Calculated properties

Within rev-vdW-DF2, N2 on Ru(0001) precovered with C8H12 (1,5-cyclooctadiene) at 1.3 per nm² (1.59 nm² cell, cod: 1,5-cyclooctadiene) (remark: this method missed its lab check on clean surfaces) is found to have an adsorption energy (negative if bound) of -0.77 eV. Within rev-vdW-DF2//r²SCAN+rVV10, EtOH adsorbed on diamond(111), with one H on each top C atom (coverage 1.14 per nm², intact) (remark: not checked against measurements) is found to have an adsorption energy (negative if bound) of -0.21 eV. Within rev-vdW-DF2, I* on Si-terminated Mo3Si(110) with PF3* preadsorbed at a coverage of 3.7 nm⁻² (surface cell area 1.35 nm²) (remark: this method missed its lab check on clean surfaces) is found to have an adsorption energy (negative if bound) of -2.39 eV and a change in adsorption energy from the clean surface (positive if weaker) of 0.17 eV. Within r²SCAN+rVV10, pyridine adsorbed on GaN(10-10), with one OH on each top Ga and one H on each top N (coverage 1.01 per nm², intact) (remark: not checked against measurements) is found to have an adsorption energy (negative if bound) of -0.66 eV. MeOH adsorbed on fluorinated wurtzite ZnO(0001), with 5.6 bridging F per nm² (non-dissociative adsorption, θ = 0.92 nm⁻²) was studied in HSE06-D3//r²SCAN+rVV10 (remark: not checked against measurements; the slab has an unscreened polarization field; a bond of the surface opens), where its adsorption energy (negative if bound) equals -1.25 eV. MoO2Cl2 adsorbed on Si-precovered Mo(321) with 5.4 Si atoms per nm² (surface cell area 1.11 nm²) was studied in optB88-vdW//rev-vdW-DF2 (remark: the same calculation in rev-vdW-DF2 missed its lab check on clean surfaces; it may split as it lands), where its adsorption energy (negative if bound) equals -3.88 eV. H2/Rh(111) precovered with hfac at a density of 1.9 nm⁻² (1.57 nm² cell, hfac: hexafluoroacetylacetonate) was studied in r²SCAN+rVV10//rev-vdW-DF2 (remark: the same calculation in rev-vdW-DF2 missed its lab check on clean surfaces; the slab's lower magnetic state isn't used), where its adsorption energy (negative if bound) equals -0.64 eV. Within rev-vdW-DF2//r²SCAN+rVV10, RuCp2 adsorbed on α-cristobalite SiO2(101) with 4.9 OCH3 per nm² (coverage 0.61 per nm², intact) (remark: not checked against measurements; distant slab atoms move, so it may depend on the cell's size) is found to have an adsorption energy (negative if bound) of -0.45 eV.